Relaxed structures from a DFT study of SiH3Cl adsorbed on Si-terminated tetragonal WSi2(112) precovered with 9.6 CO per nm²

They can include metastable forms and reference structures, such as a clean host or a free molecule. Learned potentials proposed many of the starting structures, and made any amorphous part.

A slab (C12ClH3O12Si61W24), relaxed in rev-vdW-DF2 with the first 48 atoms held:
113
Lattice="12.8777 0 0 -3.2607 9.6582 0 0 0 27.5" pbc="T T F"
Si 3.079 3.092 6
Si 9.518 3.092 6
Si -0.154 6.311 6
Si 6.285 6.311 6
Si 3.051 9.531 6
Si 9.49 9.531 6
Si 5.51 2.3 6.67
Si 11.949 2.3 6.67
Si 2.276 5.519 6.67
Si 8.715 5.519 6.67
Si -0.957 8.739 6.67
Si 5.482 8.739 6.67
W 1.479 1.485 7.322
W 7.918 1.485 7.322
W 4.685 4.705 7.322
W 11.124 4.705 7.322
W 1.451 7.924 7.322
W 7.89 7.924 7.322
Si 3.887 0.671 7.973
Si 10.326 0.671 7.973
Si 0.654 3.89 7.973
Si 7.093 3.89 7.973
Si 3.86 7.109 7.973
Si 10.299 7.109 7.973
Si 3.085 3.098 8.643
Si 9.524 3.098 8.643
Si -0.148 6.317 8.643
Si 6.29 6.317 8.643
Si 3.057 9.537 8.643
Si 9.496 9.537 8.643
W 5.493 2.283 9.294
W 11.932 2.283 9.294
W 2.26 5.503 9.294
W 8.699 5.503 9.294
W -0.973 8.722 9.294
W 5.465 8.722 9.294
Si 1.462 1.468 9.946
Si 7.901 1.468 9.946
Si 4.668 4.688 9.946
Si 11.107 4.688 9.946
Si 1.435 7.907 9.946
Si 7.874 7.907 9.946
Si 3.893 0.676 10.616
Si 10.332 0.676 10.616
Si 0.66 3.896 10.616
Si 7.099 3.896 10.616
Si 3.866 7.115 10.616
Si 10.304 7.115 10.616
W 3.098 3.104 11.31
W 9.501 3.052 11.327
W -0.174 6.307 11.348
W 6.284 6.302 11.3
W 3.033 9.52 11.308
W 9.483 9.541 11.312
Si 8.781 5.431 11.831
Si 5.502 2.271 11.919
Si 11.955 2.292 11.941
Si 2.243 5.515 11.914
Si 5.393 8.744 11.935
Si -0.993 8.749 11.971
Si 7.779 8.088 12.34
Si 4.678 4.757 12.565
Si 7.904 1.483 12.72
Si 1.442 7.928 12.705
Si 11.083 4.673 12.751
Si 1.374 1.396 12.945
W 3.929 0.663 13.332
W 10.328 0.723 13.35
W 10.267 7.116 13.262
W 7.067 3.94 13.366
W 0.629 3.98 13.375
W 3.888 7.152 13.372
Si 3.029 3.047 13.832
Si 7.687 6.306 13.825
Si 6.334 0.004 13.905
Si 9.523 3.179 13.944
Si -0.202 6.347 13.926
Si 9.144 9.214 13.998
Si 2.578 5.304 14.55
Si 6.082 8.019 14.476
Si 5.373 2.524 14.578
Si -1.155 8.884 14.646
Si 12.056 2.273 14.713
C 0.798 0.552 14.84
Si 5.322 5.539 14.932
C 9.625 0.739 15.232
C 10.074 6.563 15.187
C 3.347 7.693 15.24
C 3.688 0.718 15.337
C 7.606 3.872 15.308
C 0.483 4.262 15.382
C -0.111 7.546 15.605
O 0.347 1.514 15.734
C 10.694 3.223 15.694
C 6.296 1.343 15.778
C 3.753 4.827 16.029
C 6.066 7.039 16.166
O 9.283 0.779 16.348
O 9.964 6.297 16.312
O 3.124 7.891 16.371
O 3.606 0.833 16.5
O 7.781 3.923 16.459
O 0.412 4.4 16.538
H 8.486 8.867 16.617
O 0.342 7.329 16.678
O 10.463 3.57 16.798
O 6.559 1.041 16.873
O 3.682 4.388 17.133
O 6.336 7.064 17.32
Si 8.823 9.271 18.026
H 11.686 1.026 18.247
Cl -2.006 9.083 18.212
H 8.179 8.346 18.987

A slab (C12ClH3O12Si61W24), relaxed in rev-vdW-DF2 with the first 48 atoms held:
113
Lattice="12.8777 0 0 -3.2607 9.6582 0 0 0 27.5" pbc="T T F"
Si 3.079 3.092 6
Si 9.518 3.092 6
Si -0.154 6.311 6
Si 6.285 6.311 6
Si 3.051 9.531 6
Si 9.49 9.531 6
Si 5.51 2.3 6.67
Si 11.949 2.3 6.67
Si 2.276 5.519 6.67
Si 8.715 5.519 6.67
Si -0.957 8.739 6.67
Si 5.482 8.739 6.67
W 1.479 1.485 7.322
W 7.918 1.485 7.322
W 4.685 4.705 7.322
W 11.124 4.705 7.322
W 1.451 7.924 7.322
W 7.89 7.924 7.322
Si 3.887 0.671 7.973
Si 10.326 0.671 7.973
Si 0.654 3.89 7.973
Si 7.093 3.89 7.973
Si 3.86 7.109 7.973
Si 10.299 7.109 7.973
Si 3.085 3.098 8.643
Si 9.524 3.098 8.643
Si -0.148 6.317 8.643
Si 6.29 6.317 8.643
Si 3.057 9.537 8.643
Si 9.496 9.537 8.643
W 5.493 2.283 9.294
W 11.932 2.283 9.294
W 2.26 5.503 9.294
W 8.699 5.503 9.294
W -0.973 8.722 9.294
W 5.465 8.722 9.294
Si 1.462 1.468 9.946
Si 7.901 1.468 9.946
Si 4.668 4.688 9.946
Si 11.107 4.688 9.946
Si 1.435 7.907 9.946
Si 7.874 7.907 9.946
Si 3.893 0.676 10.616
Si 10.332 0.676 10.616
Si 0.66 3.896 10.616
Si 7.099 3.896 10.616
Si 3.866 7.115 10.616
Si 10.304 7.115 10.616
W 9.503 9.526 11.226
W 3.128 3.106 11.267
W 9.477 3.091 11.325
W -0.184 6.325 11.338
W 6.307 6.303 11.308
W 3.031 9.537 11.325
Si 5.494 2.272 11.933
Si 11.955 2.267 11.941
Si 8.751 5.454 11.874
Si 2.245 5.488 12.02
Si -1.022 8.732 11.977
Si 5.457 8.731 12.044
Si 4.697 4.746 12.436
Si 7.872 8.125 12.425
Si 1.434 7.898 12.633
Si 7.938 1.48 12.72
Si 11.072 4.705 12.707
Si 1.269 1.264 12.956
W 0.63 3.887 13.218
W 10.37 0.775 13.273
W 3.88 7.126 13.264
W 10.207 7.127 13.264
W 3.967 0.623 13.361
W 7.021 3.852 13.422
Si 2.957 2.887 13.696
Si 7.374 6.284 13.789
Si 9.516 3.148 13.918
Si -0.239 6.183 13.907
Si 3.141 9.454 13.863
Si 8.94 9.087 14.456
Si -1.164 8.852 14.561
Si -0.762 2.309 14.661
Si 4.8 5.18 14.746
C 0.776 0.494 14.827
Si 5.525 2.261 14.823
Si 5.745 7.691 14.901
C 2.911 7.04 15.004
C 9.845 6.631 15.18
C 3.604 3.785 15.343
C 6.768 9.198 15.27
C 3.858 0.395 15.36
C 9.64 0.893 15.39
C 7.506 3.994 15.382
Si 1.758 4.095 15.379
C -0.356 7.386 15.531
C 6.528 0.838 15.603
C 10.929 3.452 15.647
O 0.474 1.564 15.704
O 8.015 8.828 15.866
O 4.526 2.979 16.049
O 2.429 6.965 16.069
O 9.225 1.677 16.218
C 5.482 6.386 16.297
O 9.633 6.453 16.307
O 3.833 0.308 16.53
O 7.702 4.125 16.517
O 10.818 4.073 16.638
O 6.827 0.358 16.654
O -0.288 7.011 16.665
O 5.521 6.18 17.464
Cl 1.08 3.951 17.743
H 1.78 1.076 18.026
H 12.198 1.608 18.153
Si 0.707 1.96 18.523
H 0.843 2.259 19.971

A slab (C12ClH3O12Si61W24), relaxed in rev-vdW-DF2 with the first 48 atoms held:
113
Lattice="12.8777 0 0 -3.2607 9.6582 0 0 0 27.5" pbc="T T F"
Si 3.079 3.092 6
Si 9.518 3.092 6
Si -0.154 6.311 6
Si 6.285 6.311 6
Si 3.051 9.531 6
Si 9.49 9.531 6
Si 5.51 2.3 6.67
Si 11.949 2.3 6.67
Si 2.276 5.519 6.67
Si 8.715 5.519 6.67
Si -0.957 8.739 6.67
Si 5.482 8.739 6.67
W 1.479 1.485 7.322
W 7.918 1.485 7.322
W 4.685 4.705 7.322
W 11.124 4.705 7.322
W 1.451 7.924 7.322
W 7.89 7.924 7.322
Si 3.887 0.671 7.973
Si 10.326 0.671 7.973
Si 0.654 3.89 7.973
Si 7.093 3.89 7.973
Si 3.86 7.109 7.973
Si 10.299 7.109 7.973
Si 3.085 3.098 8.643
Si 9.524 3.098 8.643
Si -0.148 6.317 8.643
Si 6.29 6.317 8.643
Si 3.057 9.537 8.643
Si 9.496 9.537 8.643
W 5.493 2.283 9.294
W 11.932 2.283 9.294
W 2.26 5.503 9.294
W 8.699 5.503 9.294
W -0.973 8.722 9.294
W 5.465 8.722 9.294
Si 1.462 1.468 9.946
Si 7.901 1.468 9.946
Si 4.668 4.688 9.946
Si 11.107 4.688 9.946
Si 1.435 7.907 9.946
Si 7.874 7.907 9.946
Si 3.893 0.676 10.616
Si 10.332 0.676 10.616
Si 0.66 3.896 10.616
Si 7.099 3.896 10.616
Si 3.866 7.115 10.616
Si 10.304 7.115 10.616
W 9.503 9.526 11.226
W 3.128 3.107 11.267
W 9.477 3.091 11.325
W -0.184 6.325 11.338
W 6.307 6.303 11.308
W 3.031 9.537 11.325
Si 5.494 2.272 11.933
Si 11.955 2.267 11.941
Si 8.75 5.454 11.873
Si 2.245 5.488 12.02
Si -1.022 8.732 11.977
Si 5.457 8.731 12.044
Si 4.697 4.746 12.436
Si 7.872 8.125 12.425
Si 1.434 7.898 12.633
Si 7.938 1.48 12.72
Si 11.072 4.705 12.707
Si 1.268 1.264 12.956
W 0.63 3.887 13.218
W 10.37 0.775 13.273
W 3.88 7.126 13.264
W 10.206 7.127 13.264
W 3.967 0.622 13.361
W 7.02 3.852 13.422
Si 2.957 2.886 13.696
Si 7.374 6.284 13.789
Si 9.516 3.147 13.918
Si -0.239 6.183 13.907
Si 3.141 9.455 13.863
Si 8.941 9.087 14.456
Si -1.164 8.853 14.561
Si -0.762 2.31 14.662
Si 4.8 5.18 14.746
C 0.775 0.494 14.828
Si 5.525 2.261 14.823
Si 5.745 7.691 14.901
C 2.911 7.04 15.004
C 9.845 6.631 15.18
C 3.604 3.785 15.342
C 6.768 9.198 15.27
C 3.861 0.392 15.359
C 9.64 0.893 15.39
C 7.506 3.994 15.382
Si 1.759 4.101 15.376
C -0.357 7.386 15.53
C 6.528 0.838 15.603
C 10.927 3.453 15.646
O 0.473 1.564 15.706
O 8.015 8.828 15.866
O 4.525 2.979 16.049
O 2.429 6.966 16.069
O 9.226 1.676 16.219
C 5.481 6.386 16.297
O 9.632 6.453 16.307
O 3.839 0.303 16.53
O 7.701 4.125 16.517
O 10.815 4.073 16.637
O 6.828 0.358 16.654
O -0.289 7.012 16.665
O 5.52 6.18 17.464
Cl 1.066 3.983 17.733
H 1.83 1.127 18.018
H 12.24 1.606 18.179
Si 0.746 1.989 18.53
H 0.896 2.296 19.975

A slab (C12ClH3O12Si61W24), relaxed in rev-vdW-DF2 with the first 48 atoms held:
113
Lattice="12.8777 0 0 -3.2607 9.6582 0 0 0 27.5" pbc="T T F"
Si 3.079 3.092 6
Si 9.518 3.092 6
Si -0.154 6.311 6
Si 6.285 6.311 6
Si 3.051 9.531 6
Si 9.49 9.531 6
Si 5.51 2.3 6.67
Si 11.949 2.3 6.67
Si 2.276 5.519 6.67
Si 8.715 5.519 6.67
Si -0.957 8.739 6.67
Si 5.482 8.739 6.67
W 1.479 1.485 7.322
W 7.918 1.485 7.322
W 4.685 4.705 7.322
W 11.124 4.705 7.322
W 1.451 7.924 7.322
W 7.89 7.924 7.322
Si 3.887 0.671 7.973
Si 10.326 0.671 7.973
Si 0.654 3.89 7.973
Si 7.093 3.89 7.973
Si 3.86 7.109 7.973
Si 10.299 7.109 7.973
Si 3.085 3.098 8.643
Si 9.524 3.098 8.643
Si -0.148 6.317 8.643
Si 6.29 6.317 8.643
Si 3.057 9.537 8.643
Si 9.496 9.537 8.643
W 5.493 2.283 9.294
W 11.932 2.283 9.294
W 2.26 5.503 9.294
W 8.699 5.503 9.294
W -0.973 8.722 9.294
W 5.465 8.722 9.294
Si 1.462 1.468 9.946
Si 7.901 1.468 9.946
Si 4.668 4.688 9.946
Si 11.107 4.688 9.946
Si 1.435 7.907 9.946
Si 7.874 7.907 9.946
Si 3.893 0.676 10.616
Si 10.332 0.676 10.616
Si 0.66 3.896 10.616
Si 7.099 3.896 10.616
Si 3.866 7.115 10.616
Si 10.304 7.115 10.616
W 3.103 3.063 11.337
W 9.514 3.066 11.308
W -0.16 6.336 11.289
W 6.258 6.297 11.317
W 3.038 9.515 11.326
W 9.465 9.529 11.332
Si 5.504 2.269 11.937
Si 11.92 2.298 11.914
Si 2.269 5.531 11.896
Si -0.976 8.741 11.909
Si 5.464 8.711 11.925
Si 8.726 5.502 12.001
Si 11.132 4.745 12.646
Si 1.441 1.462 12.714
Si 7.96 1.459 12.658
Si 4.676 4.68 12.659
Si 1.381 7.902 12.704
Si 7.928 7.901 12.658
W 0.675 3.919 13.075
W 7.154 3.865 13.229
W 10.371 7.177 13.226
W 10.336 0.68 13.345
W 3.859 0.704 13.399
W 3.836 7.153 13.4
Si 9.576 3.089 13.849
Si 3.026 9.656 13.822
Si 3 3.121 13.9
Si -0.157 6.19 13.918
Si 6.455 6.153 13.887
Si 9.406 9.545 14.027
Si -0.544 2.341 14.495
Si 2.185 5.361 14.536
Si 5.913 8.333 14.553
Si -0.98 8.72 14.634
Si 5.454 2.697 14.66
C 9.611 6.699 15.043
C 7.766 3.996 15.14
C 3.075 7.837 15.125
C 3.873 0.699 15.418
C 10.174 0.743 15.362
C 6.61 1.309 15.413
C 11 3.406 15.431
Si 4.739 5.863 15.645
C -0.18 7.353 15.733
C -2.425 9.335 15.795
O 9.204 6.531 16.112
C 5.086 3.892 16.207
O 2.625 8.13 16.178
O 7.972 4.056 16.289
O 7.228 1.09 16.4
O 10.848 4.016 16.43
C 2.914 5.482 16.362
C 5.733 7.456 16.376
O 10.165 0.839 16.523
O 3.878 0.734 16.583
O -0.144 6.916 16.827
Cl 1.035 2.685 16.92
O -2.78 9.223 16.921
O 5.025 3.611 17.363
O 2.546 5.306 17.482
O 6.099 7.736 17.469
H -0.221 4.598 18.725
H 11.782 2.286 18.844
Si 0.103 3.155 18.762
H 1.111 2.818 19.798

A slab (C12ClH3O12Si61W24), relaxed in rev-vdW-DF2 with the first 48 atoms held:
113
Lattice="12.8777 0 0 -3.2607 9.6582 0 0 0 27.5" pbc="T T F"
Si 3.079 3.092 6
Si 9.518 3.092 6
Si -0.154 6.311 6
Si 6.284 6.311 6
Si 3.051 9.531 6
Si 9.49 9.531 6
Si 5.51 2.3 6.67
Si 11.949 2.3 6.67
Si 2.276 5.52 6.67
Si 8.715 5.52 6.67
Si -0.957 8.739 6.67
Si 5.482 8.739 6.67
W 1.479 1.485 7.322
W 7.918 1.485 7.322
W 4.685 4.705 7.322
W 11.124 4.705 7.322
W 1.451 7.924 7.322
W 7.89 7.924 7.322
Si 3.887 0.671 7.973
Si 10.326 0.671 7.973
Si 0.654 3.89 7.973
Si 7.093 3.89 7.973
Si 3.86 7.109 7.973
Si 10.298 7.109 7.973
Si 3.085 3.098 8.643
Si 9.524 3.098 8.643
Si -0.148 6.317 8.643
Si 6.29 6.317 8.643
Si 3.057 9.537 8.643
Si 9.496 9.537 8.643
W 5.493 2.283 9.294
W 11.932 2.283 9.294
W 2.26 5.503 9.294
W 8.699 5.503 9.294
W -0.973 8.722 9.294
W 5.465 8.722 9.294
Si 1.462 1.468 9.946
Si 7.901 1.468 9.946
Si 4.668 4.688 9.946
Si 11.107 4.688 9.946
Si 1.435 7.907 9.946
Si 7.874 7.907 9.946
Si 3.893 0.676 10.616
Si 10.332 0.676 10.616
Si 0.66 3.896 10.616
Si 7.099 3.896 10.616
Si 3.866 7.115 10.616
Si 10.304 7.115 10.616
W 9.496 9.546 11.242
W 3.068 3.092 11.334
W 9.499 3.058 11.332
W 6.305 6.304 11.309
W 3.03 9.522 11.305
W -0.169 6.298 11.359
Si 8.776 5.436 11.827
Si 5.491 2.273 11.914
Si 11.927 2.276 11.947
Si 2.252 5.516 11.928
Si -1.013 8.706 11.941
Si 5.433 8.744 11.926
Si 7.906 8.096 12.424
Si 4.686 4.774 12.581
Si 1.408 1.481 12.688
Si 7.912 1.455 12.735
Si 11.098 4.719 12.74
Si 1.442 7.964 12.71
W 10.363 0.692 13.329
W 10.198 7.103 13.269
W 3.91 7.176 13.32
W 3.843 0.699 13.35
W 0.624 3.92 13.376
W 7.058 3.9 13.376
Si 7.695 6.267 13.846
Si 6.283 0.044 13.894
Si 3.026 3.174 13.868
Si 9.54 3.169 13.894
Si -0.089 6.395 13.971
Si 6.12 7.985 14.447
Si -1.3 8.952 14.444
Si 9.203 9.248 14.519
Si 12.115 2.104 14.621
Si 5.333 2.515 14.567
Si 2.335 5.593 14.559
Si 5.22 5.531 14.93
C 9.502 0.717 15.148
C 10.161 6.371 15.128
C 3.428 7.837 15.179
C 3.406 0.931 15.311
C 7.618 3.854 15.312
C 0.5 4.027 15.402
C 10.777 3.099 15.641
C -0.31 7.775 15.643
C 6.091 1.448 15.941
C 3.584 4.891 15.959
C -0.228 0.781 16.073
O 9.054 0.775 16.225
O 10.165 5.995 16.228
C 6.006 7.032 16.152
O 3.215 8.007 16.322
O 3.174 1.1 16.447
O 7.817 3.906 16.46
O 0.487 4.122 16.562
O 0.12 7.614 16.725
O 10.497 3.327 16.757
O 6.223 1.094 17.036
O 3.468 4.409 17.042
O 0.099 0.914 17.204
H 8.725 8.027 17.237
O 6.209 7.065 17.319
Si 8.84 7.712 18.691
H 8.457 6.298 18.933
Cl -2.053 7.941 19.223
H 8.012 8.658 19.48

A slab (C12O12Si60W24), relaxed in rev-vdW-DF2 with the first 48 atoms held:
108
Lattice="12.8777 0 0 -3.2607 9.6582 0 0 0 27.5" pbc="T T F"
Si 3.079 3.092 6
Si 9.518 3.092 6
Si -0.154 6.311 6
Si 6.285 6.311 6
Si 3.051 9.531 6
Si 9.49 9.531 6
Si 5.51 2.3 6.67
Si 11.949 2.3 6.67
Si 2.276 5.519 6.67
Si 8.715 5.519 6.67
Si -0.957 8.739 6.67
Si 5.482 8.739 6.67
W 1.479 1.485 7.322
W 7.918 1.485 7.322
W 4.685 4.705 7.322
W 11.124 4.705 7.322
W 1.451 7.924 7.322
W 7.89 7.924 7.322
Si 3.887 0.671 7.973
Si 10.326 0.671 7.973
Si 0.654 3.89 7.973
Si 7.093 3.89 7.973
Si 3.86 7.109 7.973
Si 10.299 7.109 7.973
Si 3.085 3.098 8.643
Si 9.524 3.098 8.643
Si -0.148 6.317 8.643
Si 6.29 6.317 8.643
Si 3.057 9.537 8.643
Si 9.496 9.537 8.643
W 5.493 2.283 9.294
W 11.932 2.283 9.294
W 2.26 5.503 9.294
W 8.699 5.503 9.294
W -0.973 8.722 9.294
W 5.465 8.722 9.294
Si 1.462 1.468 9.946
Si 7.901 1.468 9.946
Si 4.668 4.688 9.946
Si 11.107 4.688 9.946
Si 1.435 7.907 9.946
Si 7.874 7.907 9.946
Si 3.893 0.676 10.616
Si 10.332 0.676 10.616
Si 0.66 3.896 10.616
Si 7.099 3.896 10.616
Si 3.866 7.115 10.616
Si 10.304 7.115 10.616
W 3.08 3.089 11.337
W 9.498 3.058 11.329
W 6.285 6.303 11.309
W 3.03 9.518 11.317
W 9.479 9.546 11.291
W -0.172 6.294 11.351
Si 8.781 5.438 11.839
Si 5.503 2.268 11.938
Si 11.927 2.296 11.935
Si 2.245 5.52 11.916
Si 5.403 8.743 11.931
Si -0.988 8.725 11.965
Si 7.81 8.086 12.375
Si 4.684 4.755 12.595
Si 1.433 1.458 12.721
Si 7.922 1.477 12.718
Si 11.09 4.691 12.747
Si 1.429 7.927 12.72
W 10.349 0.727 13.346
W 10.267 7.136 13.251
W 3.897 0.669 13.359
W 0.641 3.946 13.38
W 7.081 3.931 13.355
W 3.882 7.158 13.38
Si 7.657 6.303 13.837
Si 3.028 3.024 13.876
Si 9.538 3.152 13.928
Si -0.207 6.355 13.934
Si 3.066 9.654 13.894
Si 9.233 9.297 13.98
Si 2.611 5.279 14.548
Si 6.067 8.061 14.458
Si 5.383 2.542 14.61
Si -0.737 2.24 14.719
Si -1.213 8.936 14.675
Si 5.339 5.592 14.978
C 9.994 6.633 15.189
C 3.286 7.672 15.236
C 0.629 0.304 15.309
C 9.815 0.693 15.292
C 7.643 3.865 15.291
C 3.714 0.707 15.367
C 0.527 4.303 15.38
C 10.767 3.259 15.645
C -0.184 7.58 15.633
C 6.385 1.297 15.691
O 0.332 1.497 15.886
C 3.762 4.852 16.056
C 6.11 7.116 16.174
O 9.853 6.412 16.319
O 9.588 0.729 16.434
O 7.825 3.909 16.442
O 3.014 7.873 16.356
O 3.655 0.799 16.533
O 0.459 4.44 16.537
O 10.538 3.672 16.725
O 0.158 7.33 16.737
O 6.768 1.01 16.759
O 3.682 4.436 17.167
O 6.476 7.178 17.297
